GGA-PBEsol predicts that L12 Pd₃Sn (+1% uniaxial strain along [111], other dimensions held) has an E(ε) − E(0) of 1.258 meV atom⁻¹ and a uniaxial stress (tension positive) of 2.780 GPa.